Simulation summary

r2SCAN+rVV10 predicts that an isolated slab of 4 cation layers cleaved from bulk rutile TiO₂ (P42/mnm) along the (110) plane (2×1 surface cell of 38 Å², each face with 1 units of 3 O exchanged for 2 N) (remark: not checked against measurements; these methods wrongly put other TiO2 phases below rutile) has an energy relative to the bulk rutile (P42/mnm) phase and free NH3 and H2O at 0 K of 868.6 meV per cation.